## MnPtSb2Ti2 (space group R3m), Mössbauer signal from 121Sb nuclei
r2SCAN results
average isomer shift relative to InSb: 2.49 mm/s

## SrRhSb2 (space group Cmcm), 121Sb Mössbauer spectrum
r2SCAN+rVV10 results
average isomer shift relative to InSb: 0.27 mm/s

## S18Sb11 (space group P1), Mössbauer signal from 121Sb nuclei
r2SCAN+rVV10 results
average isomer shift relative to InSb: -5.08 mm/s

## Sb3ScSr3 (space group P2_1/c), Mössbauer signal from 121Sb nuclei
r2SCAN+rVV10 results
average isomer shift relative to InSb: 1.30 mm/s

## VMoSb4 (space group Cm), 121Sb Mössbauer spectrum
r2SCAN results
average isomer shift relative to InSb: -0.16 mm/s

## Br7PoSb3 (space group Cm), Mössbauer signal from 121Sb nuclei
r2SCAN+rVV10 results
average isomer shift relative to InSb: -8.40 mm/s

## Ca3Al2Sb4 (space group Pnnm), 121Sb Mössbauer spectrum
r2SCAN+rVV10 results
average isomer shift relative to InSb: 1.22 mm/s

## AsPSb2 (space group Cm), Mössbauer signal from 121Sb nuclei
r2SCAN+rVV10 results
average isomer shift relative to InSb: -2.87 mm/s